According to r²SCAN, an O vacancy close to the o-Hf0.5Zr0.5O2(100)/a-Al2O3 heterointerface (2.1 Å into the orthorhombic Hf0.5Zr0.5O2 from interface 1, at a site bonded to 2 Hf + 1 Zr) (remark: one site in one model; a metastable level in HSE06; the same calculation in HSE06 missed its lab check) has a trap energy above the o-Hf0.5Zr0.5O2 valence band maximum, -1/-2 transition of 4.37 eV.
According to TASK, an O vacancy near the interface of orthorhombic Hf0.5Zr0.5O2(100) on amorphous SiO2 (3.0 Å into the orthorhombic Hf0.5Zr0.5O2 from interface 1) (remark: one site in one model; the same calculation in HSE06 missed its lab check) has a trap energy above the o-Hf0.5Zr0.5O2 valence band maximum, +1/0 transition of 3.70 eV, a trap energy above the o-Hf0.5Zr0.5O2 valence band maximum, 0/-1 transition of 4.64 eV and a trap energy above the o-Hf0.5Zr0.5O2 valence band maximum, -1/-2 transition of 4.73 eV.